Simulation summary

Q: What does optB88-vdW give for Al4GeO8 [C2/m]?
A: The hole effective mass mh* harmonically averaged over directions is 4.523 m_0.